Calculated properties

Calculations on Ag<sub>3</sub>Pt (Pm-3m, cubic) with EAM (force field) yield a softest optical mode frequency at q = 0 (negative if unstable) of 103.0 cm⁻¹. With PET-OMAD-S (machine-learned potential), we obtain for Cu<sub>2</sub>K<sub>4</sub>AsSb (Amm2, orthorhombic) a softest optical mode frequency at q = 0 (negative if unstable) of 59.85 cm⁻¹. Calculations on Al<sub>4</sub>CuTa<sub>5</sub> (P4/mmm, tetragonal) with SevenNet-l3i5 (machine-learned potential) yield a softest optical mode frequency at q = 0 (negative if unstable) of 35.73 cm⁻¹. Calculations on PtRuLaSi<sub>2</sub> (P4/nmm, tetragonal) with SevenNet-l3i5 (machine-learned potential) yield a softest optical mode frequency at q = 0 (negative if unstable) of 66.70 cm⁻¹.